First-principles data

formula, space group, theory, remark, "energy of mixing ΔE_mix (reference states: Hf3Pt and Hf3Co, both in space group Pm-3n) [meV/atom]"
cubic Co3Hf12Pt, Fm-3, BEEF-vdW, doubtful: the cell and its end members may not have kept one structure, 0.660